Computed values

tetragonal WIn2O6 [P42/mnm] by hybrid DFT (HSE06) -> computed E_gap 3.1 eV
triclinic C4H5N3I2 [P-1] by hybrid DFT (HSE06) -> computed E_gap 4.6 eV